Calculated properties

| Compound | System | Functional | Bader atomic charge of the reacting fluorine atom in the transition-state structure [e] | Bader atomic charge of the reacting titanium atom in the transition-state structure [e] | Bader atomic charge of the reacting chlorine atom in the transition-state structure [e] |
|---|---|---|---|---|---|
| (111) surface of CdF2 | ligand transfer F* + TiCl4 → Cl* + TiFCl3, which hands Cl to a top Cd atom (originally bonded to 7 F), 1.50 nm² surface cell | r²SCAN+rVV10 | -0.68 | 2.15 | -0.62 |